Simulation summary

Compound, Symmetry, System, Functional, Remark, Result
hydroxylated m-ZrO₂(001) with 7.5 bridging OH groups per nm², -, "reaction O-H* + ZrCp(NMe2)3 → O-Zr(C5H5)(NMe2)2* + HNMe2 (first ligand exchange), 1.07 nm² cell", rev-vdW-DF2//r²SCAN+rVV10, not checked against measurements, "adsorption energy before reaction (negative if bound) -0.95 eV; reaction energy (from the separated reactants to the separated products) -1.37 eV; reaction energy (from the separated reactants to the separated products, at the best site found) -1.93 eV; reaction energy (from the separated reactants to the adsorbed products, before desorption) -1.08 eV"
bare W(110) versus amorphous Si3N4 with 4.3 NH2 and 4.3 NH per nm², -, "initial uptake of Mo(CO)6 after the inhibitor benzotriazole (100 Pa; a full layer wherever it stays), precursor at 10 Pa", transition-state theory on r²SCAN+rVV10 (no better than guessing on published processes), "this method missed its lab check on sticking probabilities; first steps on ideal surfaces, not a film's selectivity; one patch of a glass that a learned potential made; the slab has a lower form; this approach missed its lab check on selectivity; uptake on W(110) is rough", log10 of the uptake rate on W(110) over that on Si3N4 (150 °C) 18.2; log10 of the uptake rate on W(110) over that on Si3N4 (250 °C) 14.7
amorphous phase of In-Ga-Zn-O with 4:2:3 cation stoichiometry, -, "In atom (bonded to 6 O; 3.69 Å from the defect) at an O vacancy holding one H (charge -1; as H on metal; the missing O was bonded to 1 In, 1 Ga and 2 Zn; nearest metals Zn at 1.6 Å, In at 2.0 Å, In at 2.2 Å, Zn at 2.3 Å and Ga at 3.0 Å)", r2SCAN, "such values missed their lab check, which had only other elements; a learned potential made the glass; it may ionize in a larger cell; metals trap two of the electrons, and in HSE06 such forms are almost never as stable as charge +1; the sign means little, as η is near 1", quadrupole coupling C_Q of ¹¹⁵In 103 MHz; field-gradient asymmetry η 0.94
"dehydrated a-SiO₂ (strained, exposed Si sites, 1.4 free OH nm⁻²)", -, "Hf atom (in C6H16HfN2; bonded to 2 N, and to 3 O of the surface) of reacted Hf(NEtMe)4 (split into C6H16HfN2 (on O and Si) and 2 × C3H8N (on Si)), coverage 0.69 per nm²", r²SCAN ΔSCF on r²SCAN+rVV10 geometries, "not checked against measurements; one small patch, and a learned potential made the glass; the surface is metastable, as it has a lower form; other products may be lower; less sure for a transition metal in a compound", core-level Hf 4f7/2 binding-energy shift (relative to Hf bonded to 4 N in gaseous Hf(NEtMe)4) 1.22 eV; initial-state part of the Hf 4f7/2 shift (relative to Hf bonded to 4 N in gaseous Hf(NEtMe)4) 1.52 eV; final-state (screening) part of the Hf 4f7/2 shift (relative to Hf bonded to 4 N in gaseous Hf(NEtMe)4) -0.30 eV
gas-phase dissociative electron attachment e⁻ + (CH2SiH2)3 → C3H11Si3 (SMILES [CH]1[SiH2]C[SiH2]C[SiH2]1) + H⁻, -, "parent molecule: 1,3,5-trisilacyclohexane", B2GP-PLYP-D3(BJ)//ωB97X-D3(BJ), not checked against measurements, thermochemical threshold energy at 0 K 3.61 eV
"InGaZnO₄ (amorphous, 6.9 surface OH per nm²)", -, "surface O atom (bonded to H and Ga, and to Hf of the adsorbate; 0.7 Å below the adsorbate-free surface's top heavy atom) beside intact adsorbed HfCl4, coverage 0.86 per nm²", r²SCAN ΔSCF on r²SCAN+rVV10 geometries, "its lab check passed, but had no case like this; one small patch, and a learned potential made the glass; the surface is metastable, as it has a lower form; a bond of the surface opens", "core-level O 1s binding energy (from the vacuum level of the adsorbate-free surface, calibrated to one measured line) 536.83 eV; core-level O 1s binding-energy shift (relative to the substrate's own line) 2.28 eV; initial-state part of the O 1s shift (relative to the substrate's own line) 0.95 eV; final-state (screening) part of the O 1s shift (relative to the substrate's own line) 1.33 eV"
2H-WSe₂, -, "V(Se)–Hᵢ pair, 2H polytype, at the measured lattice, charge +1, C3v symmetry, local vibrational mode: the highest of 2", RPBE, -, harmonic wavenumber 1018 cm-1
Al₃Sc, Pm3̄m, "vacancy-mediated migration of Ge, on Al's site, paired with a vacancy of Al", PBEsol on r²SCAN geometries, the same calculation in r2SCAN missed its lab check, activation energy of diffusion at a fixed vacancy concentration 0.90 eV
gaseous PbMe, -, name: methyllead, ωB97M-V//ωB97X-D3(BJ), -, change in the cation's energy on relaxing from the neutral's geometry -0.03 eV; change in the anion's energy on relaxing from the neutral's geometry -0.04 eV
Ta, Im-3m, "randomly placed Si atoms on Ta sites, 3.0 per 100 lattice sites", PBEsol, -, "root-mean-square displacement of the atoms from their lattice sites 0.04 Å; largest principal strain against the perfect crystal at equal volume (in any cell, uncertain by up to 2 points) 0.3 %"
a-Ga-Zn-O (cation ratio Ga:Zn = 5:1), -, "O atom (neighbours Ga at 1.81 Å (which has 4 O), Ga at 1.84 Å (4 O), Zn at 2.12 Å (5 O); 2.68 Å from the defect) at an O vacancy holding one H (charge +1; as H on metal; the missing O was bonded to 3 Ga; nearest metals Ga at 2.0 Å, Ga at 2.4 Å, Ga at 2.5 Å, Ga at 3.1 Å and Zn at 3.5 Å)", LAK ΔSCF on r²SCAN geometries, "not checked against measurements; a learned potential made the glass; without the cell's charged background, about 0.2 eV higher per unit of positive charge", core-level O 1s binding-energy shift (relative to its element's mean in the defect-free film) -0.19 eV
hexafluoroacetylacetone (enol) adsorbed on β-Si3N4(0001) with 6.0 F and 6.0 NH per nm², -, "coverage 0.67 per nm², intact", r²SCAN+rVV10, -, deformation energy of the surface 0.01 eV; deformation energy of the adsorbate 0.06 eV; interaction energy of the deformed adsorbate and surface -0.71 eV; nonlocal dispersion term of the adsorption energy -0.41 eV